Calculated properties

At the HSE06 level, C12H15NO4 (space group P-1) shows a computed E<sub>gap</sub> of 2.4 eV.
According to HSE06, Ba2 F8 U1 (space group No. 139) has a computed E<sub>gap</sub> of 3.5 eV.
According to HSE06, F4 Li1 O1 V1 (space group No. 14) has a computed E<sub>gap</sub> of 5.3 eV.
According to HSE06, SrTi11O20 (space group P-1) has a computed E<sub>gap</sub> of 1.2 eV.
At the HSE06 level, Tb5O4(SeO3)2Cl3 (space group C2/m) (remark: 4f levels left out) shows a computed E<sub>gap</sub> of 5.4 eV.
At the r2SCAN+U level, Mn1 O6 Si1 Zn2 (space group No. 4) shows a computed E<sub>gap</sub> of 1.3 eV.
According to HSE06, Ag2 Nb4 O19 Se4 (space group No. 2) has a computed E<sub>gap</sub> of 3.1 eV.
According to HSE06, Ag2Ti4O9 (space group C2/m) has a computed E<sub>gap</sub> of 3.2 eV.